Simulation summary

tetragonal Al4AuCu (space group I422), on the lattice of Mg4AuCu by DFT-r2SCAN (remark: doubtful) => N(E) within ~0.2 eV of EF 0.391 states/eV per atom
trigonal Al4NP2Sb (space group P3m1) by DFT-PBEsol => N(E) within ~0.2 eV of EF 0.124 states/eV per atom, Hill shear modulus 20.56 GPa, Young's modulus (Voigt–Reuss–Hill average) 56.85 GPa, elastic stiffness c11 94.34 GPa, elastic stiffness c12 74.20 GPa, elastic stiffness c13 59.08 GPa
orthorhombic TaCr2N (space group Cmmm) by AM05 => N(E) within ~0.2 eV of EF 0.721 states/eV per atom, avg. Fermi velocity vF 3.092 10⁵ m/s
Pt2RhCu3 (space group P4/mmm) by DFT-r2SCAN => N(E) within ~0.2 eV of EF 0.891 states/eV per atom, near-EF spin polarization -42.93 %, max. atomic spin moment ms 0.940 Bohr magnetons, direction-averaged Drude plasma frequency 6.247 eV, intraband plasma energy for polarisation parallel to the basal plane 6.672 eV, Drude plasma frequency for light polarized along c 5.295 eV